Computed values

| Crystal | Case | Functional | Remark | ¹⁷O NMR quadrupolar coupling parameter C_Q [MHz] | Asymmetry ηQ of the quadrupole coupling tensor |
|---|---|---|---|---|---|
| amorphous InGaZnO4 of low density (5.24 g/cm³) | O atom (neighbours Ga at 1.75 Å (which has 4 O), Zn at 1.90 Å (4 O), In at 2.16 Å (4 O); 3.3 Å from the defect) at an O vacancy holding one H (charge -1; as H on metal; the missing O was bonded to 2 In and 2 Zn; nearest metals In at 1.7 Å, Zn at 1.8 Å, In at 2.1 Å, Zn at 2.3 Å and Ga at 3.4 Å) | DFT (r2SCAN) | such values missed their lab check; a learned potential made the glass; it may ionize in a larger cell; metals trap two of the electrons, and in HSE06 such forms are almost never as stable as charge +1 | 4.68 | 0.59 |